Simulation summary

| Crystal | Case | Theory | ⁶⁹Ga quadrupole coupling constant [MHz] | ∫(ρ↑ − ρ↓) dV over the atom's Voronoi cell [electrons] |
|---|---|---|---|---|
| wurtzite GaN | Mn_Ga-In_Ga associate, charge +2, spin 1, about C1 symmetry, nucleus: Ga with 4 N at 1.92 to 2.04 Å, 3.24 Å from the atom with the most spin, mean of 2 alike | DD-PBE0 on HSE06 geometries | 32.9 | 0.009 |